Simulation summary

| crystal | system | functional | remark | ¹¹⁵In nuclear quadrupole coupling constant (C_Q) [MHz] |
|---|---|---|---|---|
| glassy InGaZnO4 | In atom (bonded to 4 O; to 5 O without the defect; 2.82 Å from the defect) at an O vacancy holding two H (charge +2; as one H on metal and a hydroxyl; the missing O was bonded to 2 In, 1 Ga and 1 Zn; nearest metals In at 2.0 Å, Zn at 2.1 Å, Ga at 2.3 Å, In at 2.8 Å and Zn at 3.2 Å) | HSE06 on r2SCAN geometries | such values missed their lab check, which had only other elements; a learned potential made the glass; the sign means little, as η is near 1 | 271 |